Within DFT-PBEsol, the neutral As vacancy (VAs) (site 6 of 6) in In2Ga3AlAs6 in Cm, no. 8 (36-atom cell) is found to have a mean outward NN displacement Δr around the defect of -0.179 angstrom and a max. displacement of host atoms of 0.469 angstrom.
Within DFT-PBE, the neutral S vacancy (VS) (next to 1 Cd and 3 Zn) in ordered Cd0.5Zn0.5S in P3m1, no. 156 (36-atom cell) is found to have a mean outward NN displacement Δr around the defect of -0.025 angstrom and a max. displacement of host atoms of 0.924 angstrom.
Neutral antisite Si on the Ge sublattice (SiGe) (site 1 of 2) in ordered Ge0.25Si0.75 in R3m, no. 160 (32-atom cell) was studied in DFT-PBEsol, where its mean outward NN displacement Δr around the defect equals -0.033 angstrom and its max. displacement of host atoms equals 0.039 angstrom.
A neutral C-on-S antisite in Na2Mn2CS in P4mm (24-atom cell) was studied in DFT-PBEsol, where its mean outward NN displacement Δr around the defect equals 0.018 angstrom and its max. displacement of host atoms equals 0.124 angstrom.
Within DFT-PBEsol, the neutral Mo vacancy (VMo) in β-Mn-type Mo3Al2C (24-atom cell) is found to have a mean outward NN displacement Δr around the defect of -0.073 angstrom and a max. displacement of host atoms of 0.148 angstrom.
A neutral vacancy (VLi) in Li in Im-3m, no. 229 (32-atom cell) was studied in DFT-PBE, where its mean outward NN displacement Δr around the defect equals -0.176 angstrom and its max. displacement of host atoms equals 0.176 angstrom.
The neutral O vacancy (VO) (site 1 of 4) in ordered Ge0.5Si0.5O2 in Pc, no. 7 (24-atom cell) was studied in DFT-PBE, where its mean outward NN displacement Δr around the defect equals -0.244 angstrom and its max. displacement of host atoms equals 0.658 angstrom.
The neutral Pt vacancy (VPt) in Janus PtSSe in P3m1, no. 156 (27-atom cell) was studied in PBE+D3(BJ), where its mean outward NN displacement Δr around the defect equals 0.131 angstrom and its max. displacement of host atoms equals 0.469 angstrom.
Within DFT-PBE, the neutral Sn vacancy (VSn) (site 1 of 2) in MgZnSn2O6 in R3, no. 146 (40-atom cell) is found to have a mean outward NN displacement Δr around the defect of 0.237 angstrom and a max. displacement of host atoms of 0.328 angstrom.
A neutral N vacancy (site 5 of 8) in Sn3Ge3N8 in Pm (28-atom cell) was studied in DFT-PBE, where its mean outward NN displacement Δr around the defect equals -0.032 angstrom and its max. displacement of host atoms equals 0.082 angstrom.
The neutral Mg vacancy (VMg) in MgLuIn3Ga3 in P-4m2, no. 115 (32-atom cell) was studied in DFT-PBEsol, where its mean outward NN displacement Δr around the defect equals -0.080 angstrom and its max. displacement of host atoms equals 0.219 angstrom.
The neutral Mg vacancy (VMg) (site 2 of 3) in wadsleyite (Mg2SiO4) in Imma, no. 74 (28-atom cell) was studied in DFT-PBEsol, where its mean outward NN displacement Δr around the defect equals 0.104 angstrom and its max. displacement of host atoms equals 0.185 angstrom.